low-density non-crystalline InGaZnO$_{4}$ (mass density 5.24 g/cm³), O atom (bonded to 1 In and 2 Zn; to 1 In, 1 Ga and 2 Zn without the defect; 3.46 Å from the defect) at an O vacancy with one H 3.1 Å away (charge -1; as H on metal; the missing O was bonded to 1 In, 2 Ga and 1 Zn; the metals nearest to the vacant site are Zn at 1.6 Å, In at 2.0 Å, Ga at 2.3 Å, In at 3.2 Å and Ga at 3.4 Å); HSE06 on r²SCAN geometries (remark: such values missed their lab check; a learned potential made the glass; it may ionize in a larger cell; metals trap two of the electrons, and in HSE06 such forms are almost never as stable as charge +1); ¹⁷O quadrupolar coupling constant C_Q 4.36 MHz
non-crystalline In-Ga oxide of metal composition In:Ga = 2:1, O atom (bonded to 3 In and 1 Ga at 2.00 to 2.45 Å), defect-free, quenched sample 3; r²SCAN (remark: such values missed their lab check; a learned potential made the glass); ¹⁷O quadrupolar coupling constant C_Q 1.03 MHz; EFG tensor asymmetry 0.58
amorphous In-Zn oxide (In:Zn = 2:1), O atom (bonded to 3 In; 2.51 Å from the defect) at an O vacancy (charge +2; the missing O was bonded to 3 In and 1 Zn; nearest metals Zn at 2.0 Å, In at 2.4 Å, In at 2.5 Å, In at 2.6 Å and In at 3.3 Å); LAK on r²SCAN geometries (remark: such values missed their lab check; a learned potential made the glass; the sign means little, as η is near 1); ¹⁷O quadrupolar coupling constant C_Q 3.49 MHz
non-crystalline In–Ga–Zn oxide with [In]:[Ga]:[Zn] = 2:1:3, O atom (bonded to 2 In and 1 Zn; 3.58 Å from the defect) at an O vacancy (charge 0; the missing O was bonded to 2 In and 1 Zn; nearest metals In at 1.7 Å, In at 2.2 Å, Zn at 2.4 Å, In at 3.0 Å and In at 3.1 Å); HSE06 on r²SCAN geometries (remark: such values missed their lab check; a learned potential made the glass); ¹⁷O quadrupolar coupling constant C_Q 4.66 MHz
non-crystalline In–Ga–Zn oxide with [In]:[Ga]:[Zn] = 4:1:1, O atom (bonded to 3 In and 1 Ga; 2.86 Å from the defect) at an O vacancy with one H 4.1 Å away (charge -1; as H on metal; the missing O was bonded to 3 In and 1 Ga; the metals nearest to the vacant site are In at 1.6 Å, In at 1.7 Å, In at 2.5 Å, In at 3.3 Å and In at 3.4 Å); LAK on r²SCAN geometries (remark: such values missed their lab check; a learned potential made the glass; it may ionize in a larger cell; metals trap two of the electrons, and in HSE06 such forms are almost never as stable as charge +1); ¹⁷O quadrupolar coupling constant C_Q 2.13 MHz
non-crystalline In–Ga–Zn oxide with [In]:[Ga]:[Zn] = 1:3:6, O atom (bonded to 1 Ga and 3 Zn at 1.88 to 2.10 Å), defect-free, quenched sample 7; HSE06 on r²SCAN geometries (remark: such values missed their lab check; a learned potential made the glass; the sign means little, as η is near 1); ¹⁷O quadrupolar coupling constant C_Q -1.96 MHz
amorphous In-Zn oxide (In:Zn = 1:2), O atom (bonded to 2 In and 2 Zn; 3.13 Å from the defect) at interstitial H (charge -1; as H on metal; nearest metals Zn at 1.6 Å, Zn at 1.7 Å, In at 2.8 Å, Zn at 2.8 Å and Zn at 3.3 Å); LAK on r²SCAN geometries (remark: such values missed their lab check; a learned potential made the glass; usually not the lowest form at this charge); ¹⁷O quadrupolar coupling constant C_Q 2.40 MHz
non-crystalline In–Ga–Zn oxide with [In]:[Ga]:[Zn] = 1:4:1, O atom (bonded to 1 Ga and 2 Zn at 1.90 to 1.98 Å), defect-free, quenched sample 3; r²SCAN (remark: such values missed their lab check; a learned potential made the glass); ¹⁷O quadrupolar coupling constant C_Q 3.68 MHz; EFG tensor asymmetry 0.69
non-crystalline In-Ga oxide of metal composition In:Ga = 1:5, O atom (bonded to 3 Ga; 3.17 Å from the defect) at an O vacancy holding one H (charge -1; as H on metal; the missing O was bonded to 3 Ga; nearest metals Ga at 2.0 Å, Ga at 2.2 Å, Ga at 2.2 Å, Ga at 3.4 Å and In at 3.5 Å); LAK on r²SCAN geometries (remark: such values missed their lab check; a learned potential made the glass; it may ionize in a larger cell; metals trap two of the electrons, and in HSE06 such forms are almost never as stable as charge +1); ¹⁷O quadrupolar coupling constant C_Q 5.10 MHz
non-crystalline Ga-Zn oxide of metal composition Ga:Zn = 5:1, O atom (bonded to 2 Ga and 2 Zn; 2.51 Å from the defect) at interstitial H (charge +1; as a hydroxyl; nearest metals Ga at 2.3 Å, Ga at 2.4 Å, Ga at 2.6 Å, Zn at 2.6 Å and Ga at 3.1 Å); HSE06 on r²SCAN geometries (remark: such values missed their lab check; a learned potential made the glass); ¹⁷O quadrupolar coupling constant C_Q -3.51 MHz
non-crystalline In-Zn oxide of metal composition In:Zn = 1:3, O atom (bonded to 2 In and 2 Zn; 3.41 Å from the defect) at an O vacancy (charge +2; the missing O was bonded to 1 In and 3 Zn; nearest metals Zn at 2.1 Å, Zn at 2.1 Å, In at 2.5 Å, Zn at 2.8 Å and In at 3.3 Å); LAK on r²SCAN geometries (remark: such values missed their lab check; a learned potential made the glass); ¹⁷O quadrupolar coupling constant C_Q 2.44 MHz
amorphous Ga$_{2}$O$_{3}$, O atom (bonded to 3 Ga; 2.80 Å from the defect) at an O vacancy (charge +2; the missing O was bonded to 3 Ga; nearest metals Ga at 2.1 Å, Ga at 2.2 Å, Ga at 3.0 Å, Ga at 3.1 Å and Ga at 3.3 Å); LAK on r²SCAN geometries (remark: such values missed their lab check; a learned potential made the glass); ¹⁷O quadrupolar coupling constant C_Q 6.21 MHz
amorphous In-Ga-Zn oxide (In:Ga:Zn = 4:2:3), O atom (bonded to 2 In and 1 Ga; 3.71 Å from the defect) at an O vacancy (charge 0; the missing O was bonded to 1 In, 1 Ga and 2 Zn; nearest metals Ga at 1.5 Å, Zn at 1.7 Å, Zn at 2.1 Å, In at 2.4 Å and Zn at 3.4 Å); r²SCAN (remark: such values missed their lab check; a learned potential made the glass); ¹⁷O quadrupolar coupling constant C_Q -3.73 MHz; EFG tensor asymmetry 0.66
non-crystalline Ga-Zn oxide of metal composition Ga:Zn = 2:1, O atom (bonded to 3 Ga; to 4 Ga without the defect; 3.99 Å from the defect) at an O vacancy holding one H (charge -1; as H on metal; the missing O was bonded to 2 Ga and 1 Zn; nearest metals Ga at 1.7 Å, Zn at 2.0 Å, Ga at 2.5 Å, Zn at 3.0 Å and Ga at 3.1 Å); r²SCAN (remark: such values missed their lab check; a learned potential made the glass; metals trap two of the electrons); ¹⁷O quadrupolar coupling constant C_Q 4.83 MHz; EFG tensor asymmetry 0.50
non-crystalline In–Ga–Zn oxide with [In]:[Ga]:[Zn] = 3:2:1, O atom (bonded to 2 In and 1 Ga; 3.06 Å from the defect) at an O vacancy (charge 0; the missing O was bonded to 3 In and 1 Ga; nearest metals Ga at 1.6 Å, In at 2.0 Å, In at 2.6 Å, In at 2.6 Å and In at 3.6 Å); HSE06 on r²SCAN geometries (remark: such values missed their lab check; a learned potential made the glass); ¹⁷O quadrupolar coupling constant C_Q 6.36 MHz
non-crystalline In-Ga oxide of metal composition In:Ga = 1:2, O atom (bonded to 2 In and 2 Ga; 2.80 Å from the defect) at an O vacancy holding two H (charge +2; as one H on metal and a hydroxyl; the missing O was bonded to 2 Ga; nearest metals Ga at 1.8 Å, Ga at 2.0 Å, Ga at 2.7 Å, In at 3.3 Å and In at 3.5 Å); HSE06 on r²SCAN geometries (remark: such values missed their lab check; a learned potential made the glass); ¹⁷O quadrupolar coupling constant C_Q -3.24 MHz